DFT-r2SCAN run on (2×1)-reconstructed Si0.5Ge0.5(100) surface with every dimer atom capped by a single H, recoil ejection of H from the surface, 50° off-normal (outward) kick at a random open azimuth on the outermost H atom, surface bond count 1 (H-Ge), 1.22 nm² surface cell at 0 K (remark: Bader's method divides the host's own bonds unreliably) finished: mean partial charge from Bader analysis on the germanium attached to it before momentum transfer = 0.20 e